Calculated properties

Compound  Case  Theory  Remark  Result
non-crystalline Ga-Zn oxide of metal composition Ga:Zn = 2:1  O atom (bonded to 2 Ga; 2.93 Å from the defect) at an O vacancy (charge 0; the missing O was bonded to 3 Ga; nearest metals Ga at 1.4 Å, Ga at 1.6 Å, Ga at 2.0 Å, Zn at 3.4 Å and Ga at 3.5 Å)  HSE06 on r²SCAN geometries  such values missed their lab check; a learned potential made the glass  quadrupole coupling C_Q of ¹⁷O -6.30 MHz
non-crystalline Ga-Zn oxide of metal composition Ga:Zn = 1:1  O atom (bonded to 2 Ga and 1 Zn at 1.87 to 1.96 Å), quenched sample no. 7, free of defects  r²SCAN with semicore states  such values missed their lab check; a learned potential made the glass  quadrupole coupling C_Q of ¹⁷O 6.42 MHz
In-Ga-Zn oxide (amorphous, 5:1:3 metal atomic ratio)  O atom (bonded to 3 In and 1 Zn; 2.51 Å from the defect) at an O vacancy holding one H (charge +1; as H on metal; the missing O was bonded to 3 In and 1 Zn; nearest metals Zn at 1.9 Å, In at 2.1 Å, In at 2.2 Å, In at 2.8 Å and Zn at 3.0 Å)  LAK on r²SCAN geometries  such values missed their lab check; a learned potential made the glass  quadrupole coupling C_Q of ¹⁷O -2.31 MHz
non-crystalline Ga-Zn oxide of metal composition Ga:Zn = 5:1  O atom (bonded to 2 Ga and 1 Zn; 3.09 Å from the defect) at interstitial H (charge -1; as a hydroxyl; nearest metals Zn at 2.2 Å, Ga at 2.6 Å, Ga at 2.7 Å, Ga at 2.8 Å and Ga at 2.9 Å)  DFT (r2SCAN)  such values missed their lab check; a learned potential made the glass; metals trap two of the electrons; includes a lasting rearrangement of the glass  quadrupole coupling C_Q of ¹⁷O 5.81 MHz; field-gradient asymmetry η 0.50